With r²SCAN, we obtain for Li8GeO6 (P63cm) a CBM effective mass of 0.62 mₑ.